Computed values

Calculations on a sheet of BiScSeTe2 (+1.2% uniaxial strain along the shortest lattice vector) with CHGNet 0.3.0 (machine-learned potential) yield a total energy per atom referenced to zero strain of 0.253 meV per atom and a uniaxial stress as force per unit width (positive for tension) of 0.215 N/m. Calculations on BaSrCuO3 (Imm2) (-2% biaxial strain in the (001) plane) with PBE yield a total energy per atom referenced to zero strain of 6.551 meV per atom and an average in-plane stress (σ_xx + σ_yy)/2 (tensile > 0) of -3.238 GPa.